First-principles data

Q: What does TPSS give for Ta4C3O [Pm-3m] (remark: doubtful: it includes the strain energy of another functional's geometry)?
A: The enthalpy of mixing ΔH_mix from the Fm-3m end members TaC and TaO is -36.77 meV per atom.

Q: What does r²SCAN give for Ta2CO [P4/mmm] (remark: doubtful: the cell and its end members may not have kept one structure)?
A: The enthalpy of mixing ΔH_mix from the Fm-3m end members TaC and TaO is -56.51 meV per atom.